{"formula": "NH2 on a Si0.5Ge0.5(100) slab with Si-bound OH and Ge-bound H on each dimer, on alternating sides of the row", "case": "coverage 0.82 per nm², reacted: NH3 (with H from the surface, unbound)", "xc": "HSE06-D3//r2SCAN+rVV10", "remark": "not checked against measurements; one random arrangement of the alloy; other products may be lower", "energy of reactive adsorption from the gas phase, negative for exothermic adsorption [eV]": -2.41}
{"formula": "HF adsorbed on bare MgO(100)", "case": "coverage 0.71 per nm², reacted: split into F (on Mg) and H (on O), 1 F-H bond opened", "xc": "rev-vdW-DF2//r2SCAN+rVV10", "remark": "not checked against measurements", "energy of reactive adsorption from the gas phase, negative for exothermic adsorption [eV]": -0.98}
{"formula": "SiH2I2 adsorbed on bare β-Ga2O3(010)", "case": "coverage 0.73 per nm², reacted: split into SiH2 (on O) and 2 × I (on Ga), 2 I-Si bonds opened", "xc": "ωB97M-V//r2SCAN+rVV10", "remark": "not checked against measurements; the surface is metastable, as it has a lower form; other products may be lower", "energy of reactive adsorption from the gas phase, negative for exothermic adsorption [eV]": -5.18}
{"formula": "MeSH adsorbed on bare Ru(0001)", "case": "coverage 0.99 per nm², reacted: split into CH3S (on Ru) and H (on Ru), 1 S-H bond opened", "xc": "r2SCAN+rVV10", "remark": "this method missed its lab check; other products may be lower", "energy of reactive adsorption from the gas phase, negative for exothermic adsorption [eV]": -3.22}
{"formula": "HBr on amorphous HfO2 (6.7 F per nm²)", "case": "coverage 0.84 per nm², reacted: split into Br (on Hf) and H (on O), 1 Br-H bond opened", "xc": "r2SCAN+rVV10", "remark": "not checked against measurements; one small patch, and a learned potential made the glass; the surface is metastable, as it has a lower form; other products may be lower", "energy of reactive adsorption from the gas phase, negative for exothermic adsorption [eV]": -1.50}
{"formula": "MeCHO adsorbed on amorphous SiO2 with 4.1 OH per nm²", "case": "coverage 0.69 per nm², reacted: its O on 1 Si, 1 of its C on 1 O, inserted into a surface bond, and in the surface 1 Si-O bond opened", "xc": "ωB97M-V//r2SCAN+rVV10", "remark": "the same calculation in r2SCAN+rVV10 missed its lab check; one small patch, and a learned potential made the glass; the surface is metastable, as it has a lower form; other products may be lower", "energy of reactive adsorption from the gas phase, negative for exothermic adsorption [eV]": -1.57}
{"formula": "H2O adsorbate on a bare m-ZrO2(001) slab", "case": "coverage 0.93 per nm², reacted: split into OH (on Zr) and H (on O), 1 O-H bond opened", "xc": "HSE06-D3//r2SCAN+rVV10", "remark": "the surface is metastable, as it has a lower form; other products may be lower", "energy of reactive adsorption from the gas phase, negative for exothermic adsorption [eV]": -2.57}
{"formula": "CF2 adsorbed on Si(100)-(2×1), with one NH2 and one H on each dimer, and every NH2 on the same side of the row", "case": "coverage 0.85 per nm², reacted: CHF2 (with H from the surface, on N)", "xc": "HSE06-D3//r2SCAN+rVV10", "remark": "not checked against measurements; other products may be lower", "energy of reactive adsorption from the gas phase, negative for exothermic adsorption [eV]": -2.96}